Simulation summary

Task: estimate the r2SCAN+rVV10 result for neutral antisite Si on the Ni sublattice (Si_{Ni}) in La₂NiCuSi₄ (space group Amm2) (32-atom cell, from the pure elements).
Answer: defect formation energy 1.49 eV

Q: What does r2SCAN give for neutral antisite Ca on the Zn sublattice (Ca_{Zn}) in Ca₂Ni₂Zn (space group Immm) (40-atom cell, from the pure elements)?
A: The defect formation energy is 1.59 eV.

Task: estimate the rVV10 result for a neutral Ta-on-Mo antisite in VMo2TaS8 (space group Imm2) (24-atom cell, from the pure elements) (remark: doubtful: the cell isn't fully relaxed).
Answer: defect formation energy -0.54 eV

Q: What does r2SCAN give for the neutral P vacancy (V_{P}) (site 7 of 8) in ordered Ga₀.₅Al₀.₅P (space group P3m1) (48-atom cell, from the pure elements)?
A: The defect formation energy is 4.52 eV.

Task: estimate the BEEF-vdW result for the neutral Br vacancy (V_{Br}) (12-fold site) in Ruddlesden–Popper antiperovskite Li₇O₂Br₃ (24-atom cell, from the pure elements) (remark: doubtful: it includes the strain energy of another functional's geometry).
Answer: defect formation energy 3.97 eV

Q: What does r2SCAN give for the neutral Zr vacancy (V_{Zr}) (15-fold site) in Zr₁₀MnSb₅ (space group C2) (32-atom cell, from the pure elements)?
A: The defect formation energy is 2.24 eV.

Task: estimate the HSE06 result for a neutral Ge vacancy in La6SnGe (space group P4/mmm) (32-atom cell, from the pure elements) (remark: doubtful: it includes the strain energy of another functional's geometry).
Answer: defect formation energy 3.14 eV

Q: What does PBEsol give for the neutral Sr vacancy (V_{Sr}) (14-fold site) in Ba₄Sr₅Ir (space group I4/mmm) (30-atom cell, from the pure elements)?
A: The defect formation energy is 1.08 eV.